amorphous InGaZnO4 (cooled at 3 K/ps), In atom (with a share of the trapped electrons; neighbours O at 2.12, 2.19, 2.20, 2.28 and 2.28 Å; nearest metal In at 2.96 Å; 2.07 Å from the defect) at an O vacancy holding one H (charge -1; as H on metal; the missing O was bonded to 3 In; nearest metals In at 1.6 Å, In at 2.1 Å, In at 2.2 Å, Ga at 2.9 Å and Ga at 3.5 Å); r²SCAN (remark: a learned potential made the glass; metals trap two of the electrons, and in HSE06 such forms are almost never as stable as charge +1); excess s-electron population in the atomic sphere over that of the same atom in the absence of the defect: 0.05